Simulation summary

Mg2CdZnO4 in P3m1, #156, (0001)-plane biaxial strain: -1.2% | DFT (PBEsol) (remark: doubtful) | ε_s 8.4